{"formula": "amorphous In-Ga oxide (In:Ga = 1:5)", "case": "O atom (bonded to 1 In and 2 Ga; 3.66 Å from the defect) at interstitial H (charge -1; as a hydroxyl; nearest metals Ga at 2.3 Å, Ga at 2.5 Å, Ga at 2.6 Å, Ga at 2.7 Å and Ga at 2.9 Å)", "xc": "r²SCAN", "remark": "such values missed their lab check; a learned potential made the glass; metals trap two of the electrons, and in HSE06 such forms are almost never as stable as charge +1; includes a lasting rearrangement of the glass", "oxygen-17 quadrupolar coupling C_Q [MHz]": 5.17, "EFG asymmetry parameter η": 0.57}
{"formula": "substitutional Zr on the Ta site in amorphous Ru₃₇Ta₃₇N₂₆", "case": "average over sites", "xc": "PBEsol on r2SCAN geometries", "remark": "not checked against measurements; a learned potential made the glass; only 2 sites gave a value; sites were chosen for an easy hop of the host's atom", "dopant–vacancy pair binding energy, adjacent Ta vacancy, positive if attractive [eV]": -0.09, "migration barrier into a neighboring Ta vacancy [eV]": 1.25, "vacancy-mechanism activation energy referenced to Ta self-diffusion, ΔE_m − E_b with E_b positive for attraction [eV]": -0.22}